Simulation summary

sodium titanium hydride NaTiH4 (space group P4/mmm, No. 123)
functional: r2SCAN
calculated density: 2.32 g/cm³
signed distance to the hull of all other phases (positive above): 103 meV atom⁻¹
cohesive energy per atom: 2.78 eV per atom
total density of states (TDOS) at EF: 0.08 per eV per atom

ordered Rb0.5Na3.5CoO3 (space group C2/m, No. 12)
functional: PBE
calculated density: 2.96 g/cm³
signed distance to the hull of all other phases (positive above): 5 meV atom⁻¹
cohesive energy per atom: 3.51 eV per atom